DFT results

YIrGe2 (space group Immm) by HSE06+SOC → σ$_{cc}$/τ at zero doping and T = 300 K 100 ×10¹⁸ per Ω m s, σ$_{cc}$/τ at zero doping and T = 600 K 100 ×10¹⁸ per Ω m s, σ$_{cc}$/τ at zero doping and T = 900 K 100 ×10¹⁸ per Ω m s
BiTe$_2$ (space group C2/m) by r2SCAN+SOC (remark: The undoped crystal's own electrons and holes change the coefficient by 10 μV/K or more up to 10¹⁹ per cm³ at 300 K, up to 10¹⁹ at 600 K and up to 10²⁰ at 900 K, and the second set's often at heavier doping and lower temperature too. Those values hang on the gap, and on giving electrons and holes the same relaxation time. r2SCAN usually makes a gap too narrow. HSE06 gives these bands a gap of 0.15 eV) → intrinsic electrical conductivity in the most conductive direction divided by the relaxation time at room temperature 0.91 ×10¹⁸ per Ω m s, intrinsic electrical conductivity in the most conductive direction divided by the relaxation time at 600 K 3.6 ×10¹⁸ per Ω m s, intrinsic electrical conductivity in the most conductive direction divided by the relaxation time at 900 K 8.0 ×10¹⁸ per Ω m s, undoped conductivity-to-relaxation-time ratio in the second most conductive principal direction at room temperature 0.38 ×10¹⁸ per Ω m s, undoped conductivity-to-relaxation-time ratio in the second most conductive principal direction at 600 K 1.9 ×10¹⁸ per Ω m s, undoped conductivity-to-relaxation-time ratio in the second most conductive principal direction at 900 K 5.1 ×10¹⁸ per Ω m s
LaZnPO (space group P4/nmm) by HSE06+SOC → σ/τ at zero doping and T = 900 K 0.0012 ×10¹⁸ per Ω m s
Sb$_2$TeS$_2$ (space group R-3m) by r2SCAN+SOC (remark: The undoped crystal's own electrons and holes change the coefficient by 10 μV/K or more up to 10¹⁸ per cm³ at 600 K and up to 10¹⁹ at 900 K, and the second set's often at heavier doping and lower temperature too. Those values, of which some even have their sign reversed, hang on the gap, and on giving electrons and holes the same relaxation time. r2SCAN usually makes a gap too narrow. HSE06 gives these bands a gap of 1.08 eV) → σ$_{aa}$/τ at zero doping and T = 600 K 0.0082 ×10¹⁸ per Ω m s, σ$_{aa}$/τ at zero doping and T = 900 K 0.21 ×10¹⁸ per Ω m s, σ$_{cc}$/τ at zero doping and T = 600 K 0.0037 ×10¹⁸ per Ω m s, σ$_{cc}$/τ at zero doping and T = 900 K 0.092 ×10¹⁸ per Ω m s